First-principles data

r²SCAN predicts that tetragonal Ca2Ga7Al (No. 115) has a magnitude of e²qQ/h at the Al site of 6.65 MHz and a highest Al NQR frequency of 1.99 MHz.